compound  symmetry  case  functional  remark  result
gas-phase ion-pair formation e⁻ + SiH2(NEt2) → SiH2⁻ + NEt2⁺ (rearranged) + e⁻  -  -  ωB97M-V//ωB97X-D3(BJ)  not checked against measurements  thermochemical threshold at 0 K 6.92 eV
LaOsGe3  I4mm  r2SCAN structure  PBEsol  -  resistivity–mean free path product for transport along a, constant-λ approximation 25.6 ×10⁻¹⁶ Ω m²; ρλ along the c axis at constant λ 13.5 ×10⁻¹⁶ Ω m²; ρλ (constant λ, from direction-averaged σ) 19.7 ×10⁻¹⁶ Ω m²
one Mn atom on a free-standing InSe monolayer missing one Se atom from its upper face  -  -  r2SCAN+rVV10  this method missed its lab check  E_ads at the most favorable site, referenced to the isolated atom, positive for binding 2.74 eV; penetration transition-state energy vs. free atom -1.10 eV; most favourable site energy per Mn atom relative to bulk Mn 0.72 eV; energy of the penetration transition state referenced to bulk Mn 2.36 eV; ΔE at the most stable site, relative to an adatom on the defect-free sheet -2.02 eV; transition-state energy for passing through the sheet, relative to an adatom on the pristine sheet -0.38 eV
NPV3  Cmcm, No. 63  single-crystalline, (111) top surface, in-plane current with I ⟂ [1-10], specularity parameter p = 0 at all surfaces  r2SCAN + a Boltzmann size-effect model  not checked against measurements; its bulk resistivity comes from a calculation that missed its lab check; the mean free path is too short for Boltzmann transport to be reliable  thin-film resistivity at 295 K and 5 nm thickness 62.7 micro-ohm cm; thin-film resistivity at 295 K and 10 nm thickness 57.6 micro-ohm cm; thin-film resistivity at 295 K and 20 nm thickness 55.2 micro-ohm cm
amorphous InGaZnO_x (In/Ga/Zn molar ratio 2/1/1)  -  Ga atom (bonded to 4 O; 3.80 Å from the defect) at an O vacancy holding two H (charge +2; as one H on metal and a hydroxyl; the missing O was bonded to 3 In and 1 Zn; nearest metals Zn at 1.8 Å, In at 2.1 Å, In at 2.4 Å, In at 2.4 Å and Ga at 3.8 Å)  HSE06 on r2SCAN geometries  such values missed their lab check; a learned potential made the glass  ⁷¹Ga quadrupolar coupling constant C_Q 26.4 MHz
CH3OH + F → CH3O + HF reaction with all species adsorbed on Ir(111)  -  -  harmonic transition-state theory on r2SCAN+rVV10//rev-vdW-DF2  the same calculation in rev-vdW-DF2 missed its lab check on barriers  base-10 logarithm of the per-site reverse rate constant in s⁻¹ at 300 °C and unit coverages 12.7
the reaction CH3C(C)CHC(C)CH* + O* → CH3C(C)CHC(C)C* + OH* on Ru(0001)  -  -  rev-vdW-DF2  -  breaking C-H bond distance at the TS 1.48 angstrom; H-O bond length in the transition state (forming bond) 1.28 angstrom; imaginary frequency of the transition state (magnitude, rigid slab) 1673 cm-1; net QTAIM charge on the adsorbate in the transition state -2.04 e; ZPVE correction to the forward barrier height -0.16 eV
gas-phase electron-impact dissociative ionization B(OH) + e⁻ → OH⁺ + B + 2e⁻  -  -  CCSD(T)//ωB97X-D3(BJ)  not checked against measurements  thermochemical threshold at 0 K 19.61 eV
ferroelectric Pca2_1 Hf0.5Zr0.5O2(001) film sandwiched between W(110) electrodes under short-circuit conditions  -  8 cation planes thick, ordered alloy, bcc W strained to fit the film, abrupt single-domain model, polarization counted from cubic fluorite, with 1/2 O removed and 1/2 N added for each outermost cation at its top interface, at the bottom electrode  PBEsol on r2SCAN+rVV10 geometries  the same calculation in r2SCAN+rVV10 missed its lab check; includes any change in the interface's bonding  change in the interfacial barrier EC − EF on ferroelectric switching (P away from minus toward the electrode) -0.35 eV
amorphous InGaZnO_x (In/Ga/Zn molar ratio 1/1/2)  -  O atom (bonded to 1 Ga and 2 Zn; 2.96 Å from the defect) at an O vacancy holding one H (charge -1; as H on metal; the missing O was bonded to 1 Ga and 2 Zn; nearest metals Ga at 1.8 Å, Zn at 2.0 Å, Zn at 2.6 Å, Zn at 3.2 Å and Zn at 3.7 Å)  r2SCAN  not checked against measurements; a learned potential made the glass; it may ionize in a larger cell; metals trap two of the electrons, and in HSE06 such forms are almost never as stable as charge +1; includes a lasting rearrangement of the glass; without the cell's charged background, about 0.2 eV higher per unit of positive charge; with the core hole its sign may differ  O 1s binding energy shift without final-state effects, relative to the O average in the defect-free film 0.20 eV; ΔEB(O 1s, initial state) with respect to the same site in the defect-free cell 0.15 eV
t-phase HfO2 (space group P42/nmc) with 12.5 cation% La and 6.25 cation% W  -  unstressed, disorder represented by a single Hf26La4W2O64 quasirandom cell  r2SCAN+rVV10  the tetragonal cell is distorted, and is tetragonal only on average  effective coordination number of oxygen 3.0; average bond distance of O to its bonded neighbors 2.112 angstrom
wurtzite Al0.67Sc0.33N in which Ca replaces 2.08% of the cations and O replaces 2.08% of the anions  -  zero pressure, one Al31Sc16CaN47O SQS, single-domain state  r2SCAN+rVV10  -  clamped-ion e33 -0.48 C/m2; ionic contribution to the piezoelectric coefficient e33 3.18 C/m2; clamped-ion elastic stiffness C33 356 GPa
elementary step *SiF → *F + *Si on Rh(211)  -  -  harmonic transition-state theory on optB88-vdW//rev-vdW-DF2  the same calculation in rev-vdW-DF2 missed its lab check on barriers  log₁₀ of the forward rate constant kf (s⁻¹) at 200 °C -5.2; log₁₀ of the forward rate constant kf (s⁻¹) at 300 °C -2.0; log₁₀ of the forward rate constant kf (s⁻¹) at 400 °C 0.3; base-10 logarithm of the per-site reverse rate constant in s⁻¹ at 300 °C and unit coverages 6.6
gas-phase reaction Y(tBu)3 → Y(tBu)2 + tBu  -  -  PBE0-D3(BJ)  -  d_reactant(Y-C), leaving ligand 2.335 angstrom; total WMBO to the leaving ligand 0.68; relaxed force constant of the breaking bond 146 N/m; Bader charge of the leaving ligand in the reactant -0.64 e; De (frozen fragment geometries) 274 kJ/mol
amorphous InGaZnO_x (In/Ga/Zn molar ratio 2/1/3)  -  O atom (bonded to 2 In and 1 Ga; 3.94 Å from the defect) at interstitial H (charge -1; as a hydroxyl; nearest metals Zn at 2.4 Å, Ga at 2.5 Å, In at 2.7 Å, In at 2.7 Å and In at 2.7 Å)  HSE06 on r2SCAN geometries  such values missed their lab check; a learned potential made the glass; metals trap two of the electrons, and in HSE06 such forms are almost never as stable as charge +1; includes a lasting rearrangement of the glass  nuclear quadrupole coupling constant C_Q of ¹⁷O 5.04 MHz
gaseous Nb(O)Me3  -  name: trimethyloxoniobium  ωB97X-D3(BJ)  -  internuclear separation R(Nb–O) 1.685 angstrom; centre-to-ligand Nb–C distance 2.149 angstrom; angle between two Nb–C bonds 111 °; narrowest C–Nb–O angle 107 °; maximum C-Nb-O angle 108 °
β-trisilicon tetranitride  P6_3/m, No. 176  Au_Si defect, charge 0, spin 1/2, about C1 symmetry, nucleus: Au with 4 N at 1.95 to 2.14 Å, part of the defect, 2.14 Å from the atom with the most spin  HSE06  transition-metal guests' couplings missed their lab check; the ground state is unsure; the orbital term is left out, and may be large  A(¹⁹⁷Au) principal value (smallest in magnitude) -88.3 MHz; principal component of the ¹⁹⁷Au HFC tensor with the middle absolute value -132 MHz; principal component of the ¹⁹⁷Au HFC tensor with the largest absolute value -151 MHz; core-polarization part of the isotropic ¹⁹⁷Au hyperfine coupling -44.4 MHz
monoclinic HfO2  P21/c  Br on O's site, charge +3, on the O site with 3 Hf at 2.04 to 2.14 Å  r2SCAN  -  O Bader charge (mean of 2 atoms, 2.3 Å from defect centre) -1.11 e; Bader charge on a single Hf atom at 2.4 Å from the defect centre 2.55 e; Bader charge on a single Hf atom at 2.5 Å from the defect centre 2.59 e; Bader charge of one O atom 2.7 Å from the defect center (lower value of the 2 types at that distance) -1.37 e; partial charge q from Bader analysis of one O atom 2.7 Å away from the defect center, the higher in signed value of 2 types there -1.30 e; Bader charge on a single Hf atom at 2.8 Å from the defect centre 2.63 e
amorphous InGaZnO4  -  In atom (bonded to 5 O and 1 H; to 6 O without the defect; 2.11 Å from the defect) at an O vacancy holding one H (charge +1; as H on metal; the missing O was bonded to 3 In and 1 Ga; nearest metals Ga at 1.9 Å, In at 2.2 Å, In at 2.4 Å, In at 2.6 Å and Ga at 3.6 Å)  r2SCAN  not checked against measurements; a learned potential made the glass; without the cell's charged background, about 0.2 eV higher per unit of positive charge; with the core hole its sign may differ  In 1s binding energy shift without final-state effects, relative to the In average in the defect-free film -0.05 eV; ΔEB(In 1s, initial state) with respect to the same site in the defect-free cell 0.37 eV
Ga-site-doped GaAs (F-43m) with 3.4×10²⁰ Sn atoms per cm³ (1.56% of that sublattice)  -  neutral dopants arranged periodically, fixed undoped r2SCAN cell, without spin-orbit interaction  TASK on r2SCAN geometries  not checked against measurements  height of the L valley above the bottom of the conduction band in the pure host 0.338 eV; change with doping in the height of the L valley above the conduction band edge 0.016 eV
bond scission of adsorbed CH2C(O)CHCCH that gives CH2CCHCCH* and O* on molybdenum (110)  -  -  RPBE//rev-vdW-DF2  not checked against measurements  ΔEr (each adsorbed species calculated separately) -1.28 eV
amorphous InGaZnO_x (In/Ga/Zn molar ratio 3/1/1)  -  O atom (bonded to 3 In and 1 Ga at 1.87 to 2.36 Å), sample 3, generated by quenching, no defect introduced  LAK on r2SCAN geometries  such values missed their lab check; a learned potential made the glass  nuclear quadrupole coupling constant C_Q of ¹⁷O 3.42 MHz
gas-phase ion-pair formation e⁻ + HNiPr2 → NHiPr⁺ (rearranged) + iPr⁻ + e⁻  -  parent molecule: diisopropylamine  B2GP-PLYP-D3(BJ)//ωB97X-D3(BJ)  not checked against measurements  thermochemical threshold at 0 K 8.47 eV
the reaction CH2* → CH* + H* on Ni/Si-terminated NiSi(010) (axes b < a < c)  -  -  RPBE//rev-vdW-DF2  -  forward activation barrier from the adsorbed reactant 0.92 eV